Compound & Theory & Remark & Result \\
\hline
amorphous As19Se76S5 & r2SCAN meta-GGA & a learned potential made the glass & low-frequency dielectric constant 9.64 \\
melt-quenched amorphous Si–C–H (46 at.% Si, 47 at.% C and 7 at.% H, 2.672 g/cm3) & r2SCAN+rVV10 & a learned potential made the glass & E-modulus 254 GPa; mean bond distance 1.921 Å; formation energy per atom 0.160 eV per atom; mean normal stress (positive in compression) -7.2 GPa \\
melt-quenched amorphous Hf$_{0.93}$Si$_{0.07}$O$_{2}$ & r2SCAN+rVV10 & a learned potential made the glass & density ρ 8.914 g cm⁻³; E-modulus 129 GPa; average cation coordination number 6.17; mean bond distance 2.077 Å; formation energy per atom -3.66 eV per atom \\
melt-quenched amorphous Hf$_{0.53}$Ti$_{0.25}$Sr$_{0.22}$O$_{1.78}$ & r2SCAN+rVV10 & a learned potential made the glass & density ρ 6.885 g cm⁻³; E-modulus 115 GPa; average cation coordination number 6.26; mean bond distance 2.194 Å; formation energy per atom -3.58 eV per atom \\
melt-quenched amorphous LaHfO$_{x}$N$_{y}$ (La:Hf = 62:38, O:N = 90:10) & r2SCAN+rVV10 & a learned potential made the glass & density ρ 7.355 g cm⁻³; E-modulus 93.3 GPa; average cation coordination number 6.37; mean bond distance 2.347 Å; formation energy per atom -3.51 eV per atom \\
amorphous Sb15Ge12Te42Se31 & r2SCAN with HSE06's shift & a learned potential made the glass; this method failed a lab check: Tauc gap, between like materials & calculated optical band gap E$_{g}$ from the Tauc plot 0.952 eV \\
melt-quenched amorphous Si$_{0.39}$Sr$_{0.36}$Al$_{0.15}$Sc$_{0.1}$O$_{1.515}$ & r2SCAN meta-GGA & a learned potential made the glass & formation energy per atom -3.202 eV per atom \\
amorphous Hf53Pb19Ge17Zr11 oxide & r2SCAN with HSE06's shift & a learned potential made the glass & calculated optical band gap E$_{g}$ from the Tauc plot 4.18 eV; index of refraction (n) for 633 nm light 2.087 \\
amorphous As14Ge5Sb5Se76 & r2SCAN with HSE06's shift & a learned potential made the glass & index of refraction (n) for 1550 nm light 2.771 \\
melt-quenched amorphous Ti$_{0.42}$Ta$_{0.4}$Si$_{0.11}$Ba$_{0.07}$O$_{2.13}$ & r2SCAN meta-GGA & a learned potential made the glass & low-frequency dielectric constant 18.3 \\
melt-quenched amorphous silicon-carbon-hydrogen (30 at.% Si, 30 at.% C and 40 at.% H, 1.996 g/cm3) & r2SCAN with HSE06's shift & a learned potential made the glass; this method failed a lab check: refractive index & index of refraction (n) for 633 nm light 2.176 \\
melt-quenched amorphous Ta$_{0.5}$Al$_{0.2}$Ba$_{0.18}$Y$_{0.12}$O$_{1.91}$ & r2SCAN with HSE06's shift & a learned potential made the glass & calculated optical band gap E$_{g}$ from the Tauc plot 5.02 eV; index of refraction (n) for 633 nm light 1.945 \\
amorphous Al52Lu21Hf18Si9 oxide & r2SCAN meta-GGA & a learned potential made the glass & low-frequency dielectric constant 11.1 \\
melt-quenched amorphous SiAlYO$_{x}$N$_{y}$ (Si:Al:Y = 53:29:18, O:N = 94:6) & HSE06 hybrid DFT & a learned potential made the glass & calculated E$_{g}$ including tail states 5.06 eV \\
amorphous Al45B39Si16 oxynitride with 46% N & r2SCAN with HSE06's shift & a learned potential made the glass & calculated optical band gap E$_{g}$ from the Tauc plot 5.04 eV; index of refraction (n) for 633 nm light 1.790 \\
melt-quenched amorphous Al$_{0.76}$La$_{0.16}$Ti$_{0.08}$O$_{1.54}$ & r2SCAN+rVV10 & a learned potential made the glass & density ρ 3.913 g cm⁻³; E-modulus 124 GPa; average cation coordination number 5.10; mean bond distance 1.985 Å; formation energy per atom -3.34 eV per atom \\
melt-quenched amorphous As$_{17}$S$_{47}$Sb$_{7}$Se$_{29}$ & r2SCAN+rVV10 & a learned potential made the glass & density ρ 3.502 g cm⁻³; E-modulus 13.4 GPa; mean bond distance 2.324 Å; formation energy per atom -0.00582 eV per atom \\
melt-quenched amorphous Ti$_{0.59}$La$_{0.36}$Hf$_{0.05}$O$_{1.82}$ & r2SCAN with HSE06's shift & a learned potential made the glass & calculated optical band gap E$_{g}$ from the Tauc plot 4.40 eV; index of refraction (n) for 633 nm light 2.214 \\
melt-quenched amorphous Sb$_{6}$Si$_{14}$Te$_{80}$ & r2SCAN with HSE06's shift & a learned potential made the glass; this method failed a lab check: Tauc gap, between like materials & calculated optical band gap E$_{g}$ from the Tauc plot 0.740 eV \\
melt-quenched amorphous Ge$_{11}$Sb$_{9}$Se$_{24}$Te$_{56}$ & r2SCAN meta-GGA & a learned potential made the glass & low-frequency dielectric constant 21.9 \\
melt-quenched amorphous Si–C–H (16 at.% Si, 38 at.% C and 46 at.% H, 1.887 g/cm3) & r2SCAN+rVV10 & a learned potential made the glass & E-modulus 94.4 GPa; mean bond distance 1.799 Å; formation energy per atom 0.0120 eV per atom; mean normal stress (positive in compression) 2.9 GPa \\
melt-quenched amorphous Si$_{0.74}$Sr$_{0.13}$Y$_{0.13}$O$_{1.805}$ & r2SCAN with HSE06's shift & a learned potential made the glass & calculated optical band gap E$_{g}$ from the Tauc plot 6.69 eV; index of refraction (n) for 633 nm light 1.582 \\
melt-quenched amorphous C-Si (30 at.% Si, balance C, 2.154 g/cm3) & r2SCAN+rVV10 & a learned potential made the glass & E-modulus 164 GPa; average coordination number 3.34; mean bond distance 1.750 Å; formation energy per atom 0.497 eV per atom; mean normal stress (positive in compression) -1.9 GPa \\
melt-quenched amorphous In$_{0.63}$Sn$_{0.37}$O$_{1.69}$ & r2SCAN with HSE06's shift & a learned potential made the glass & index of refraction (n) for 633 nm light 2.124 \\
amorphous In49Ga19Sn18Zn14 oxide & r2SCAN meta-GGA & a learned potential made the glass & low-frequency dielectric constant 15.8 \\
melt-quenched amorphous Si$_{0.61}$Al$_{0.24}$La$_{0.15}$O$_{1.805}$ & r2SCAN meta-GGA & a learned potential made the glass & low-frequency dielectric constant 7.59 \\
melt-quenched amorphous As$_{23}$Ge$_{14}$S$_{40}$Sb$_{23}$ & r2SCAN with HSE06's shift & a learned potential made the glass; this method failed a lab check: Tauc gap, between like materials & calculated optical band gap E$_{g}$ from the Tauc plot 1.19 eV \\
melt-quenched amorphous Sn$_{0.61}$Zn$_{0.24}$Si$_{0.15}$O$_{1.76}$ & r2SCAN+rVV10 & a learned potential made the glass & density ρ 5.715 g cm⁻³; E-modulus 111 GPa; average cation coordination number 5.25; mean bond distance 2.002 Å; formation energy per atom -1.90 eV per atom \\
melt-quenched amorphous Hf$_{0.45}$Al$_{0.29}$Zr$_{0.26}$O$_{1.855}$ & r2SCAN+rVV10 & a learned potential made the glass & density ρ 6.969 g cm⁻³; E-modulus 144 GPa; average cation coordination number 5.95; mean bond distance 2.046 Å; formation energy per atom -3.57 eV per atom \\
melt-quenched amorphous Ta$_{0.61}$Ti$_{0.28}$Hf$_{0.11}$O$_{2.305}$ & r2SCAN meta-GGA & a learned potential made the glass & low-frequency dielectric constant 19.5 \\
amorphous As27Ge18Si11Te36.1Se7.9 & r2SCAN+D3 & a learned potential made the glass & formation energy per atom 0.0324 eV per atom \\
melt-quenched amorphous Ta$_{0.51}$Hf$_{0.49}$O$_{2.255}$ & r2SCAN meta-GGA & a learned potential made the glass & low-frequency dielectric constant 19.6 \\